Simulation summary

When ScNiSn in Pnma is calculated with PBEsol, the calculated Eg is 0.00 eV.

When LiRhIn₂ in Fm3̄m is calculated with r2SCAN+rVV10, the calculated Eg is 0.00 eV.

We ran r2SCAN on NaRh₂Si₂ in I4/mmm and found that its formation energy from the elements is -0.72 eV atom⁻¹.

When SrAl2S4 in I422 is calculated with r2SCAN, the formation energy from the elements is -1.68 eV atom⁻¹.

We ran r2SCAN on Zr3Ru3As2Se in P-62m and found that its ρ is 9.03 g cm⁻³, its energy relative to the most stable decomposition products is 111 meV per atom, its cohesive energy per atom is 5.78 eV atom⁻¹ and its electronic density of states at the Fermi level N(EF) is 0.40 per eV per atom.

We ran r2SCAN on PtGa in P63/mmc and found that its ρ is 13.04 g cm⁻³, its energy relative to the most stable decomposition products is -72 meV per atom, its cohesive energy per atom is 4.97 eV atom⁻¹ and its electronic density of states at the Fermi level N(EF) is 0.23 per eV per atom.

We ran HSE06 on RbTaB₆O₁₂ in P2₁3 and found that its calculated Eg is 6.44 eV.

When Y2Ni2I in P-6m2 is calculated with r2SCAN+rVV10, the ρ is 6.17 g cm⁻³, the energy relative to the most stable decomposition products is 1 meV per atom, the cohesive energy per atom is 4.71 eV atom⁻¹ and the electronic density of states at the Fermi level N(EF) is 0.86 per eV per atom.